First-principles data

## O–O bond cleavage (O2* → 2 O*) on Ir(111) at a Cp precoverage of 1.9 per nm², supercell area of 1.61 nm²
rev-vdW-DF2 results
remark: this method missed its lab check on clean surfaces' barriers; the layer has a lower arrangement that the search missed; any barrier to entering the layer is left out
energy of the transition state relative to the gas-phase reactant: -1.63 eV

## the reaction HCHO* → CH2* + O* on Ru(0001) precovered with 1.9 chd per nm², 1.59 nm² cell, chd: 1,3-cyclohexadiene
RPBE//rev-vdW-DF2 results
remark: any barrier to entering the layer is left out
energy of the transition state relative to the gas-phase reactant: 0.44 eV

## reaction Mo(CH2CHCH2)Cp(CO)2* → MoCp(CO)2* + CH2CHCH2* on Mo(321) precovered with 1.8 CH2CHCH2 per nm², supercell area of 1.67 nm²
rev-vdW-DF2 results
remark: this method missed its lab check on clean surfaces' barriers; the barrier may be far too high, as the path may not begin at the reactant's lowest pose; the layer rearranges into a higher form than its reference, and a lower one may exist; the search may have missed a lower arrangement of the layer; the saddle is mainly another motion than the bond's breaking
energy of the transition state relative to the gas-phase reactant: -4.16 eV

## reaction Rh(Me-amd)(CO)2* → Rh(Me-amd)(CO)* + CO* on Rh(111) precovered with 23.5 B per nm², 1.57 nm² cell, Me-amd: N,N'-dimethylacetamidinate
r2SCAN+rVV10//rev-vdW-DF2 results
remark: the same calculation in rev-vdW-DF2 missed its lab check on clean surfaces' barriers; the layer has a lower arrangement that the search missed; the surface itself rearranges; the search may have missed a lower arrangement of the layer; the slab's lower magnetic state isn't used
energy of the transition state relative to the gas-phase reactant: -1.73 eV
energy of the transition state less that on the clean surface, both relative to the gas: 2.23 eV